Simulation summary

At the r²SCAN level, HfZr4Ag (P4/mmm) shows an absorption cross section per unit volume of a small sphere in water from 400 to 700 nm of 16 μm²/μm³ and an absorption cross section per unit volume of a small sphere in water from 700 to 1350 nm of 4.4 μm²/μm³. At the r²SCAN level, Ba2Ni5Zn12 (R-3m) shows a N_5d(EF) of Ba in states/(eV·Ba atom) of 0.94, a N_3d(EF) of Ni in states/(eV·Ni atom) of 0.74 and a N_3d(EF) of Zn in states/(eV·Zn atom) of 0.010. At the r2SCAN+rVV10 level, Bi3Cs2 (Fmmm, No. 69) shows a CIELAB lightness of 63, an a* of 0.00, a b* value of 0.00 and a CIE 1976 a,b chroma of 0.00. At the r²SCAN level, Pb2O3 (Pnma) shows a density-of-states mass of conduction electrons of 2.6 m_0, an effective conduction band density of states (300 K) of 1.1e+20 cm⁻³, an energy distance from the lowest conduction band to the next of 0.71 eV, a valence-band hole effective mass of 1.6 m_0, an effective hole mass for density of states calculations of 4.0 m_0 and a valence-band effective DOS at 300 K of 2e+20 cm⁻³.